Simulation summary

crystal	symmetry	functional	result
La2MgPd5	I4mm, No. 107	DFT (r2SCAN)	reflectance (450 nm) 43 %; reflectance (550 nm) 45 %; reflectance (633 nm) 50 %; reflectance (650 nm) 51 %
Ca12Cu6Al	Im-3	DFT (r2SCAN)	mean Bader basin volume (Ca) 18.6 Å³; mean Bader basin volume (Cu) 37.8 Å³; mean Bader basin volume (Al) 68.8 Å³
BaIn4Se7	Pmn2_1, No. 31	r2SCAN+rVV10	volume 29.7 Å³/atom
YbCr2Si2	I4/mmm, No. 139	DFT (r2SCAN)	permittivity at 633 nm (ε1) 6.7; permittivity at 633 nm (ε2) 19